cubic CoF₆KNa₂ (space group Fm3̄m, no. 225) | PBEsol (remark: doubtful: the cell and its end members may not have kept one structure) | energy of mixing from K3CoF6 and Na3CoF6 in the Fm-3m structure: 111.7 meV/atom